First-principles data

Ca2Au3P (space group R-3m, no. 166) (on the lattice of Ca2Rh3P) was studied in DFT-PBEsol, where its D(E) averaged from about 0.2 eV below to about 0.2 eV above E_F equals 0.344 states/eV per atom.
Within DFT-HSE06, URuGa5 (space group P4/mmm) (remark: not the ground state) is found to have a D(E) averaged from about 0.2 eV below to about 0.2 eV above E_F of 0.363 states/eV per atom, a spin polarisation in the vicinity of the Fermi level of 8.15 % and a largest on-site spin moment of 2.001 μB.
Within SCAN, CoNiAl2 (space group P4/mmm, no. 123) is found to have a D(E) averaged from about 0.2 eV below to about 0.2 eV above E_F of 0.491 states/eV per atom and a mean Fermi speed of 4.203 10⁵ m/s.
Within DFT-PBEsol, CrCu3 (space group Pmmn, no. 59) (remark: not the ground state) is found to have a D(E) averaged from about 0.2 eV below to about 0.2 eV above E_F of 0.728 states/eV per atom, a spin polarisation in the vicinity of the Fermi level of 30.58 % and a largest on-site spin moment of 3.004 μB.
Within GAM, CeCo3B2 (space group P6/mmm, no. 191) is found to have a D(E) averaged from about 0.2 eV below to about 0.2 eV above E_F of 0.759 states/eV per atom.
Within WC, YSc2InAs (space group P4/mmm, no. 123) is found to have a D(E) averaged from about 0.2 eV below to about 0.2 eV above E_F of 0.520 states/eV per atom.
Sn2GePb (space group P-6m2, no. 187) (-1.6% biaxial strain in the (10-10) plane) was studied in DFT-r2SCAN, where its D(E) averaged from about 0.2 eV below to about 0.2 eV above E_F equals 0.143 states/eV per atom, its strain energy per atom equals 4.794 meV/atom and its half-trace of the in-plane stress tensor (compression negative) equals -1.384 GPa.
Within DFT-r2SCAN, Nb8Au (space group I4/mmm, no. 139) (+2% biaxial strain in the (001) plane) is found to have a D(E) averaged from about 0.2 eV below to about 0.2 eV above E_F of 0.856 states/eV per atom, a strain energy per atom of 11.17 meV/atom and a half-trace of the in-plane stress tensor (compression negative) of 4.782 GPa.
TiNbSe2Te2 (space group P3m1, no. 156) (on the lattice of HfNbSe2Te2) was studied in r2SCAN+rVV10, where its D(E) averaged from about 0.2 eV below to about 0.2 eV above E_F equals 0.597 states/eV per atom.
Within DFT (LDA), A15 tungsten (-1.5% uniaxial strain along [110]) (remark: doubtful) is found to have a D(E) averaged from about 0.2 eV below to about 0.2 eV above E_F of 0.376 states/eV per atom.
Cd2Ga2O5 (space group R3m) (on the lattice of Cd2In2O5) was studied in DFT (LDA), where its D(E) averaged from about 0.2 eV below to about 0.2 eV above E_F equals 0.372 states/eV per atom.
Within GAM, WRh3 (space group Pm-3m, no. 221) is found to have a D(E) averaged from about 0.2 eV below to about 0.2 eV above E_F of 0.752 states/eV per atom and a mean Fermi speed of 3.475 10⁵ m/s.
Within DFT-r2SCAN, CrMn2Pt (space group Fm-3m) (on the lattice of CrMn2Co) (remark: doubtful) is found to have a D(E) averaged from about 0.2 eV below to about 0.2 eV above E_F of 0.582 states/eV per atom, a mean Fermi speed of 3.490 10⁵ m/s, a spin polarisation in the vicinity of the Fermi level of 39.93 %, a VRH shear modulus G of 83.49 GPa, an E_VRH of 218.8 GPa and a C11 of 235.7 GPa.
Within LAK, boron monoselenide (space group Fm-3m, no. 225) is found to have a D(E) averaged from about 0.2 eV below to about 0.2 eV above E_F of 0.243 states/eV per atom and a mean Fermi speed of 15.59 10⁵ m/s.
Within r2SCAN+SOC, Nb3Ru3Ga2 (space group R3m) is found to have a D(E) averaged from about 0.2 eV below to about 0.2 eV above E_F of 0.681 states/eV per atom.
Within TM, LiNi2Al (space group P4/mmm, no. 123) (on the lattice of MgNi2Al) is found to have a D(E) averaged from about 0.2 eV below to about 0.2 eV above E_F of 0.476 states/eV per atom and a mean Fermi speed of 4.701 10⁵ m/s.
CdZn3Se2Te2 (space group R3m, no. 160) was studied in DFT-PBEsol, where its D(E) averaged from about 0.2 eV below to about 0.2 eV above E_F equals 0.335 states/eV per atom.
Rh5Fe (space group P4/mmm, no. 123) was studied in DFT-PBEsol (remark: not the ground state), where its D(E) averaged from about 0.2 eV below to about 0.2 eV above E_F equals 1.276 states/eV per atom, its spin polarisation in the vicinity of the Fermi level equals 3.36 % and its largest on-site spin moment equals 2.417 μB.
Within SOGGA, ScRhSnAl4 (space group P4/mmm) (+1% biaxial strain in the (100) plane, other dimensions held) is found to have a D(E) averaged from about 0.2 eV below to about 0.2 eV above E_F of 0.353 states/eV per atom, a strain energy per atom of 2.704 meV/atom and a half-trace of the in-plane stress tensor (compression negative) of 2.492 GPa.
Within TM, lutetium polonide (space group P6_3/mmc, no. 194) is found to have a D(E) averaged from about 0.2 eV below to about 0.2 eV above E_F of 0.711 states/eV per atom.
Within MVS, Sn3S (space group Pmm2, no. 25) (+1% biaxial strain in the (001) plane) (remark: doubtful: the k-mesh, or the interpolation on it, may be too coarse) is found to have a D(E) averaged from about 0.2 eV below to about 0.2 eV above E_F of 0.309 states/eV per atom and a mean Fermi speed of 8.200 10⁵ m/s.
Within GAM, Mg5Sn2 (space group C2/m, no. 12) (remark: doubtful) is found to have a D(E) averaged from about 0.2 eV below to about 0.2 eV above E_F of 0.424 states/eV per atom.
ZrIrGa5 (space group P4/mmm, no. 123) was studied in mBEEF, where its D(E) averaged from about 0.2 eV below to about 0.2 eV above E_F equals 0.347 states/eV per atom.
Cr3Pd (space group Pm-3n, no. 223) was studied in DFT-PBEsol, where its D(E) averaged from about 0.2 eV below to about 0.2 eV above E_F equals 1.440 states/eV per atom, its VRH shear modulus G equals 67.08 GPa, its E_VRH equals 185.2 GPa, its C11 equals 423.9 GPa, its C12 equals 176.5 GPa and its C44 equals 43.41 GPa.
An isolated sheet of TaSSe (on the lattice of MoSSe) was studied in DFT-r2SCAN, where its D(E) averaged from about 0.2 eV below to about 0.2 eV above E_F equals 0.778 states/eV per atom.
Within WC, InBPSb (space group Pmmm, no. 47) is found to have a D(E) averaged from about 0.2 eV below to about 0.2 eV above E_F of 0.460 states/eV per atom.
Within DFT (LDA), CuPtNi2Al2 (space group Amm2, no. 38) (+1.6% uniaxial strain along [001]) is found to have a D(E) averaged from about 0.2 eV below to about 0.2 eV above E_F of 0.439 states/eV per atom.
Within GFN1-xTB (tight binding), SnSi7C2 (space group Cm) (-1.6% biaxial strain in the (001) plane) is found to have a D(E) averaged from about 0.2 eV below to about 0.2 eV above E_F of 0.061 states/eV per atom.
Within DFT (LDA), niobium monoxide (space group Pm-3m, no. 221) (+1.5% uniaxial strain along [111]) is found to have a D(E) averaged from about 0.2 eV below to about 0.2 eV above E_F of 0.382 states/eV per atom, a strain energy per atom of 2.636 meV/atom and a uniaxial stress (+ tensile, − compressive) of 4.622 GPa.
delafossite PdCoO2 (+2% uniaxial strain along [0001], other dimensions held) was studied in DFT-r2SCAN, where its D(E) averaged from about 0.2 eV below to about 0.2 eV above E_F equals 0.138 states/eV per atom, its strain energy per atom equals 7.225 meV/atom, its uniaxial stress (+ tensile, − compressive) equals 11.03 GPa and its mean Fermi speed equals 5.509 10⁵ m/s.
Hg4SnS4Te (space group R3m, no. 160) was studied in rev-vdW-DF2 (remark: doubtful), where its D(E) averaged from about 0.2 eV below to about 0.2 eV above E_F equals 0.266 states/eV per atom.
VRh8 (space group I4/mmm, no. 139) was studied in TASK, where its D(E) averaged from about 0.2 eV below to about 0.2 eV above E_F equals 0.984 states/eV per atom.